Simulation summary

compound  symmetry  theory  E_f [eV atom⁻¹]
CsSr2Cl5  I4/mcm  r²SCAN+rVV10  -2.78